Calculated properties

1. HfZrO4 (Pc), N on O's site next to Sc on Hf's site, polar orthorhombic phase, Hf and Zr in alternate (001) planes, charge +1, spin 1/2, on the O site with 2 Hf and 1 Zr at a mean 2.11 Å, about C1 symmetry, nucleus: Zr with 7 O at 2.04 to 2.44 Å, 3.25 Å from the atom with the most spin: DD-PBE0 on HSE06 geometries (remark: the isotropic part is numerically unsure by about 3 MHz; the isotropic part lacks core polarization) a_iso(⁹¹Zr) -13.4 MHz
2. monoclinic zirconia, gallium-for-zirconium substitution complexed with a missing oxygen atom (GaZr–VO), charge +2, spin 1/2, on the O site with 3 Zr at a mean 2.09 Å, about C1 symmetry, nucleus: Zr with 6 O at 2.02 to 2.20 Å, 2.18 Å from the atom with the most spin: r2SCAN on HSE06 geometries (remark: the isotropic part is numerically unsure by about 3 MHz; the isotropic part lacks core polarization; in a test radical the isotropic part was over 25% off the all-electron value) a_iso(⁹¹Zr) 12.7 MHz